r²SCAN gives strontium selenite (SrSeO₃) [No. 14] a highest polar longitudinal frequency of 857 cm-1.
r²SCAN gives AlCu₂InSe₄ [No. 121] a highest polar longitudinal frequency of 378 cm-1.
r²SCAN gives CaHfS₆Sc₂ [No. 146] a highest polar longitudinal frequency of 389 cm-1.
r2SCAN and r2SCAN+rVV10 gives AgAlSe₄Si [No. 82] a highest polar longitudinal frequency of 436 cm-1.
r2SCAN and r2SCAN+rVV10 predicts that HK₃MoOS₄ [No. 31] has a highest polar longitudinal frequency of 2630 cm-1.
r2SCAN and r2SCAN+rVV10 predicts that Al₂SeTe₂ [No. 44] has a highest polar longitudinal frequency of 413 cm-1.
In the lab, BaSe (Fm-3m) shows a zone-centre LO phonon of 156 cm⁻¹. r2SCAN and r2SCAN+rVV10 predicts that rock-salt barium monoselenide [No. 225] has a highest polar longitudinal frequency of 175 cm-1.
r²SCAN gives O₆PtSrTe [No. 149] a highest polar longitudinal frequency of 684 cm-1.